{"formula": "450 °C-annealed MgTe with a ZnTe content of 50% and lithium doping of 10^18.3 cm⁻³ (growth conditions: 1000 °C, anion share 0.75, 10^0 bar hydrogen)", "xc": "VASP (PBEsol with hybrid band edges)", "acceptor ionization energy [eV]": 0.126, "supersaturation of the dopant [eV]": -0.584}
{"formula": "As2 Ni1 Th1", "sg": "P4/nmm", "xc": "DFT (r2SCAN)", "heat of formation [eV atom⁻¹]": -0.98}
{"formula": "Br1 Te1 Y1", "sg": "Pmmn", "xc": "r²SCAN+D4", "ρ_calc [g/cm^3]": 4.66, "energy relative to competing phases [meV per atom]": 17}
{"formula": "WRh2", "sg": "Cmcm", "xc": "DFT (r2SCAN)", "mean atomic volume [Å^3/atom]": 14.3}
{"formula": "silver zinc tin sulfide", "sg": "I-4", "xc": "DFT (r2SCAN)", "electronic part of the relative permittivity at the r²SCAN level": 6.79}
{"formula": "Be1 Ir2(001) slab", "sg": "I4/mmm", "xc": "DFT-PBE", "vacuum work function [eV]": 4.72}
{"formula": "LiAuF6", "sg": "R-3", "xc": "DFT (r2SCAN)", "magnetic moment [μ_B/atom]": 0.00}
{"formula": "Cs1 In1 O6 Zr2", "sg": "C2/m", "xc": "r²SCAN+rVV10", "mean atomic volume [Å^3/atom]": 17.0}